## Al1 Ga1 O4 Zn1 (R3m)
DFT-PBE results
lowest optical phonon at the zone centre (negative if imaginary): 101.3 cm⁻¹